Computed values

DFT-r2SCAN gives Pt2NiSi4(11-20) surface in No. 166 (9.4 Å thin film) a density of states N(E) averaged over approximately EF ± 0.2 eV of 0.401 states/eV per atom. DFT-r2SCAN predicts that F substituting for O (site 2 of 3) in Ca3MgO4 in Pmmm (1 in 16) (remark: doubtful: the moment doesn't fit the electron count, so bands are partly filled on this k-mesh) has a total magnetization of the cell of 0.528 μB and a highest spin moment of any atom of 0.031 μB. DFT-r2SCAN predicts that a neutral Pd vacancy in Pd2Au5Ag in Pbam (32-atom cell, from the pure elements) has an E_form of 0.90 eV. DFT-PBEsol gives ZrNbRuC in No. 187 a density of states N(E) averaged over approximately EF ± 0.4 eV of 0.606 states/eV per atom.